Formula & Symmetry & Case & Theory & Remark & Result \\
\hline
vacant O site near the interface of SiO$_{2}$ on both polar faces of GaN & - & 0.7 Å deep in a-SiO$_{2}$ on Ga-face GaN (0001), interface 1, 2 Ga + 1 Si neighbours & r2SCAN meta-GGA & one site in one model; the same calculation in HSE06 missed its lab check & thermodynamic charge-state transition energy (+2/0) from the valence band top of GaN 1.18 eV \\
gaseous IrH(acac)I(CO) & - & acac: acetylacetonate & ωB97X-D3(BJ) & - & dipole moment 6.44 D \\
amorphous In-Ga-Zn oxide (In:Ga:Zn = 1:2:1) & - & Zn atom (bonded to 4 O; 3.71 Å from the defect) at interstitial H (charge -1; as a hydroxyl; nearest metals Ga at 2.5 Å, Ga at 2.6 Å, Ga at 2.9 Å, Ga at 3.0 Å and Zn at 3.2 Å) & r2SCAN meta-GGA & such values missed their lab check; a learned potential made the glass; metals trap two of the electrons, and in HSE06 such forms are almost never as stable as charge +1 & ⁶⁷Zn quadrupole coupling constant (C_Q) 16.4 MHz; EFG asymmetry parameter η 0.68 \\
polar orthorhombic Hf$_{0.5}$Zr$_{0.5}$O$_{2}$ with Ti substituting for 6.25% of the cations & - & all stresses relaxed to zero, one SQS model Hf$_{15}$Zr$_{15}$Ti$_{2}$O$_{64}$, homogeneous (not domain-wall) switching with polar and spacer layers swapped & DFT (PBEsol) & the same calculation in r2SCAN+rVV10 missed its lab check; another path to the same state is lower; real films switch at far lower fields & forward-switching intrinsic E$_{c}$, from the steepest gradient of the energy–polarization path 13.3 MV/cm; E$_{c}$,int from the path's maximum slope, backward direction 13.6 MV/cm \\
cleavage of Ir(CH$_{2}$CHCH$_{2}$)$_{2}$(CH$_{2}$CCH$_{2}$)* into Ir(CH$_{2}$CHCH$_{2}$)$_{2}$* and CH$_{2}$CCH$_{2}$* on IrSi(011) terminated by Si (axis convention b < a < c) & - & - & r²SCAN+rVV10//rev-vdW-DF2 & this method puts whole depositions too far uphill & energy of reaction with all species adsorbed separately -0.09 eV \\
breaking of the Ga-As bond in a cluster model of GaAs, Ga(OH)$_{2}$(H$_{2}$O)-AsH$_{2}$, on reaction with HF in the aqueous phase & - & extra explicit waters: 3, etchant: 1 M, path: new group binds to the metal first & ωB97M-V/SMD//B3LYP-D4 & this method missed its lab check; includes the metal's uptake of water; the metal may hold too few waters & E$_{el}$(product complex) − E$_{el}$(separated reactants) -66.9 kJ/mol \\
beta-trisilicon tetranitride & - & Sb-for-N substitution, charge -3, spin 1/2, on the N site with 3 Si at a mean 1.74 Å, about C1 symmetry, nucleus: Sb with 3 Si at 2.39 to 2.69 Å, part of the defect and with the most spin & r²SCAN on HSE06 geometries & this charge is never the stable one; the isotropic part lacks core polarization; in a test radical the isotropic part was over 25% off the all-electron value & isotropic ¹²¹Sb hyperfine coupling constant -217 MHz; axial component (A∥ − A$_{iso}$)/2 of the antimony-121 hyperfine tensor 264 MHz \\
amorphous phase of In-Ga-Zn-O with 5:1:6 cation stoichiometry & - & H atom (neighbours Zn at 1.78 Å (which has 4 O), Zn at 1.91 Å (4 O), In at 2.09 Å (5 O), Zn at 2.15 Å (5 O); nearest O at 2.14 and 2.27 Å) with the most spin in its sphere at interstitial H (charge 0; as H on metal; nearest metals Zn at 1.8 Å, Zn at 1.9 Å, In at 2.1 Å, Zn at 2.1 Å and In at 3.2 Å) & r2SCAN meta-GGA & a learned potential made the glass; the structure isn't a minimum in HSE06; this form is never the stable one in HSE06 & isotropic part of the ¹H hyperfine tensor 681 MHz; smallest-magnitude eigenvalue of the ¹H hyperfine matrix 677 MHz; intermediate-magnitude principal value of the ¹H hyperfine tensor 681 MHz; principal value of A(¹H) with the largest magnitude 684 MHz \\
bilayer of α-In2Se3 (fourfold side down) in AbBcA CaAbC stacking & - & bottom-up stacking notation, uppercase anions & rev-vdW-DF2 & not checked against measurements; rough, as the gap is nearly or fully closed; a layer's own planes slip at some shifts, so it may keep its form only by symmetry & VBM relative to the vacuum level above -6.480 eV; E$_{C}$ − E$_{vac}$,top -6.517 eV \\
amorphous phase of In-Ga-Zn-O with 1:3:6 cation stoichiometry & - & O atom (bonded to 1 In and 2 Zn; 3.30 Å from the defect) at an O vacancy (charge 0; the missing O was bonded to 1 In, 2 Ga and 1 Zn; nearest metals Ga at 1.6 Å, Ga at 1.7 Å, Zn at 1.8 Å, In at 2.8 Å and Ga at 3.2 Å) & r2SCAN meta-GGA & not checked against measurements; a learned potential made the glass; with the core hole its sign may differ & O 1s binding energy shift in the initial-state approximation, relative to the O mean in the pristine film -0.39 eV; initial-state chemical shift of the O 1s XPS binding energy from the same atom's defect-free value 0.05 eV \\
amorphous phase of In-Ga-Zn-O with 2:1:1 cation stoichiometry & - & O atom (bonded to 1 In, 1 Ga and 1 Zn; 2.76 Å from the defect) at an O vacancy holding one H (charge +1; as H on metal; the missing O was bonded to 2 In, 1 Ga and 1 Zn; nearest metals In at 2.1 Å, Zn at 2.2 Å, In at 2.2 Å, Ga at 2.5 Å and Zn at 3.0 Å) & LAK on r²SCAN geometries & such values missed their lab check; a learned potential made the glass & ¹⁷O NMR quadrupolar coupling parameter C_Q 5.52 MHz \\
interstitial H in non-crystalline Ga-Zn oxide of metal ratio Ga:Zn = 2:1 & - & 168-atom model no. 6 & r²SCAN + transition-state theory & a learned potential made the glass; the activation energy is too high, to judge by measurements & activation energy of the defect's diffusivity at charge +1, 100 to 400 °C 1.28 eV; log10 of the pre-exponential factor of the diffusion coefficient in cm²/s, q = +1, from 100 to 400 °C -1.1 \\
bare tungsten(110) & - & Hf(NO3)4 adsorbed on a full inhibitor layer of acetic acid (bound by AcOH → C2H3O2* + ½ H2; 7.4 per nm²), less one molecule per cell,, surface cell area 1.48 nm² & optB88-vdW//r²SCAN+rVV10 & not checked against measurements; the adsorbed precursor is ionized, so this holds only at about one per cell & molecular adsorption energy, E(surface + molecule) − E(surface) − E(molecule) -1.27 eV \\
Cu3 Sn1 & P6$_{3}$/mmc & cell and coordinates from the r²SCAN meta-GGA & PBEsol + Boltzmann transport with a constant mean free path & the same calculation in r2SCAN missed its lab check & 1/(e·abs(mean R$_{H}$)) at 295 K 3.98 ×10²² cm⁻³; 295 K Hall mobility per nm of MFP 1.59 cm²/Vs \\
c-diindium trioxide & - & K$_{\mathrm{i}}$ diffusion, path: the lowest for long-range travel, charge +1 & HSE06 hybrid DFT & a rival form or path lies close; not checked against measurements & ΔV$_{m}$ (> 0 if the migration barrier rises under compression) 3.4 Å^3; strain derivative of the migration barrier for biaxial strain in the (001) plane (tensile positive), minimum over orientations -135 meV/%; dE_m/dε for in-plane biaxial strain, (001) plane (ε > 0 in tension, max. over orientations) 23 meV/%; smallest signed change in migration barrier per unit tensile strain over all orientations, uniaxial stress along [110] -46 meV/%; max. dE_m/dε over orientations (uniaxial stress ∥ [110], tensile ε > 0) 35 meV/% \\
two-atom system of uncharged Cu and Re in free space & - & classical trajectories on the repulsive branch of the lowest potential curve found, at the stated c.m. energy & scalar-relativistic CCSD(T) & not checked against measurements; less sure, as one determinant describes the pair poorly & σ$_{m}$ at 100 eV 4.24 Å² \\
α-Al2O3 & R-3c & interstitial O next to interstitial O, charge +2, spin 1, about C1 symmetry, nucleus: O with 4 Al at 1.87 to 1.99 Å, 2.41 Å from the atom with the most spin & HSE06 hybrid DFT & - & integrated p spin density inside the atomic PAW sphere 0.060 electrons \\
silicon in place of carbon close to where SiO$_{2}$ meets the polar surfaces of the 4H polytype of SiC & - & 1.1 Å deep in 4H-SiC from interface 1, SiO$_{2}$ on the (0001) Si face, 4-fold Si-coordinated site & r2SCAN meta-GGA & one site in one model; shallow levels aren't counted & lowest-energy charge state throughout the 4H-SiC gap 0.00 e \\
Ti(C$_{2}$H$_{5}$)Br$_{3}$(ads) → Ti(C$_{2}$H$_{4}$)Br$_{3}$(ads) + H(ads) on Al-terminated Al$_{3}$Ti(110) & - & - & harmonic transition-state theory on RPBE//rev-vdW-DF2 & - & log10 of the forward rate constant in s⁻¹ at 200 °C -3.0; log10 of the forward rate constant in s⁻¹ at 300 °C -0.3; log10 of the forward rate constant in s⁻¹ at 400 °C 1.6; 300 °C reverse rate constant per site at unit coverages, log10(k/s⁻¹) 3.6 \\
solid Ba(C13H22N)2 (C13H22N has SMILES Cc1c(C)c(CCN(C)C)[c-](C)c1C) & - & molecular crystal, sp. gr. R$\bar{3}$c, Z(primitive) = 6 & rev-vdW-DF2 & this method missed its lab check on differences between like compounds; this functional's sublimation energies depend on the pseudopotentials & energy of sublimation in the static-lattice approximation 161.6 kJ/mol; enthalpy of sublimation at 298 K, estimated as the static sublimation energy minus 2RT 156.7 kJ/mol; negative of the intermolecular contribution to the lattice energy (−U$_{inter}$) 166.1 kJ/mol; intramolecular energy change on going from the crystal conformation to the relaxed gas-phase conformation -4.5 kJ/mol \\
two-atom system of uncharged O and Bi in free space & - & most stable electronic state found within the spin-unrestricted approach & scalar-relativistic Hartree-Fock & unlike r2SCAN's & net unpaired electron count at an internuclear distance of 0.7 Å 3; net unpaired electron count at an internuclear distance of 1.1 Å 3 \\
otherwise hydrogen-covered silicon (110) surface & - & reaction Cl* + H* → HCl(g) (recombinative desorption) at two bonded surface atoms (Si-Cl and Ge-H), 1.25 nm² supercell & HSE06-D3(BJ)//r²SCAN+rVV10 with a ωB97M-V cluster correction & r2SCAN+rVV10 missed its lab check on barriers & E$_{a}$ 2.55 eV; reverse activation barrier measured from the adsorbed final state 0.13 eV; overall energy barrier including desorption (largest rise from any state to a later one) 2.75 eV \\
the Σ39 (111) twist grain boundary in fcc Al & - & - & r2SCAN meta-GGA & this method missed its lab check & grain boundary energy 0.319 J/m²; interfacial excess volume per unit area 0.20 angstrom \\
gas-phase reaction La(tBu)3 → LaH(tBu)2 + Me2C=CH2 & - & - & CCSD(T)//PBE0-D3(BJ) & not checked against measurements; the saddle lies below the separated products & H$_{TS}$ − H$_{reactants}$ at 298 K, single step 44.6 kJ/mol \\
second intermediate in the aqueous cleavage of the Si-Si bond of Si(SiH3)(OH)2-SiH3 (a cluster model of silicon) by NH2O⁻ & - & 3 further explicit waters, etchant at 1 mol/L, associative path; at this point: with the bond broken and a new group on the center & ωB97M-V/SMD//B3LYP-D4 & - & IAO charge on the central Si atom 1.50 e; charge of the departing Si atom in the intrinsic atomic orbital basis -0.28 e \\
Cu(CH3C(O)CHC(CH2)O)(acac) adsorbed on Cu(111) & - & acac: acetylacetonate & RPBE//rev-vdW-DF2 & the same calculation in rev-vdW-DF2 missed its lab check & formation energy referenced to solid Cu and gas-phase CH$_{4}$, H$_{2}$O and H$_{2}$ 15.04 eV \\
RuH$_{2}$(PF$_{3}$)$_{2}$* → RuH(PF$_{3}$)$_{2}$* + H* on Ru/Si-terminated RuSi(110) with the CsCl structure & - & - & r²SCAN+rVV10//rev-vdW-DF2 & this method puts whole depositions too far uphill & energy of reaction with all species adsorbed separately 0.13 eV \\
CsCl-type NiAl(110) / 4 atomic planes of bcc W(110) / CsCl-type NiAl(110) junction & - & films in order from the bottom, supercell of 4/6/4 surface cells, strained ≤ 2.9% to match, close-packed rows of each film at 16° then 16° to those of the film below & DFT (PBEsol) & the same calculation in r2SCAN missed its lab check; an idealized interface & work of adhesion W$_{ad}$ between the W layer and the top NiAl layer 4.20 J/m² \\
OH-terminated α-cristobalite SiO$_{2}$(101) bearing 4.9 single Si–OH groups per square nanometer & - & surface O atom (bonded to Si, and to Al of the adsorbate; 0.4 Å below the adsorbate-free surface's top heavy atom) beside the adsorbed product of the step O-AlMe(OiPr)* + NH3 → O-Al(NH2)(OiPr)* + CH4 (earlier: AlMe2(OiPr) monomer binds at O-H and loses Me as CH4), θ = 0.61 nm⁻² & r²SCAN on r²SCAN+rVV10 geometries & the product may have lower forms & initial-state Bader charge of O (no core hole) -1.62 e; Bader charge on O in the core-hole state, including the charge of the hole -0.88 e \\
amorphous InGaZnO4 of low density (5.53 g/cm³) & - & Zn atom (bonded to 5 O; to 4 O without the defect; 2.62 Å from the defect) at interstitial H (charge +1; as a hydroxyl; nearest metals Ga at 2.4 Å, Ga at 2.6 Å, Zn at 2.6 Å, Zn at 2.9 Å and Ga at 3.0 Å) & HSE06 on r²SCAN geometries & such values missed their lab check; a learned potential made the glass & ⁶⁷Zn quadrupole coupling constant (C_Q) -28.7 MHz \\
LaI$_{2}$ (lanthanum diiodide) & I4/mmm & cell and coordinates from the r²SCAN meta-GGA & r2SCAN meta-GGA & without dispersion, so weakly bound layers or chains may lie too far apart & specific Sharvin conductance, (001) plane 0.0333 ×10¹⁵ S/m²; specific Sharvin conductance, (100) plane 0.214 ×10¹⁵ S/m²; specific Sharvin conductance, (110) plane 0.238 ×10¹⁵ S/m²; specific Sharvin conductance, (101) plane 0.207 ×10¹⁵ S/m²; specific Sharvin conductance, (111) plane 0.234 ×10¹⁵ S/m² \\
sinoite (disilicon dinitride oxide) & - & pair made of a Si-site vacancy and O on the N site, charge state -1 & r2SCAN meta-GGA & - & N Bader charge (one atom, 4.0 Å from the defect center) -2.32 e; Si Bader charge (one atom, 4.4 Å from the defect center) 3.12 e; avg. Bader charge (2 O sites, 4.5 Å from defect center) -1.64 e; N Bader charge (one atom, 4.6 Å from the defect center) -2.31 e; Si Bader charge (one atom, 4.7 Å from the defect center) 3.10 e; N Bader charge (one atom, 5.0 Å from the defect center) -2.31 e \\